Within r2SCAN+rVV10 with HSE06 band edges, cubic Tl2PtCl6(110) with a cubic SiGe(110) overlayer is found to have a valence offset (film less substrate) of 2.22 eV and a conduction offset (film less substrate) of 0.669 eV.

cubic PbSe(100) with a β-SiB3(100) overlayer was studied in r2SCAN+rVV10 with HSE06 band edges, where its valence offset (film less substrate) equals -0.682 eV and its conduction offset (film less substrate) equals 1.20 eV.